DFT results

ordered inverse spinel magnesium orthotitanate / DFT-LDA (remark: doubtful) / hole mass (harmonic mean over directions) 1.512 m_e
HfZrTiSiO8 (P2) / GGA-PBE (remark: doubtful) / hole mass (harmonic mean over directions) 2.852 m_e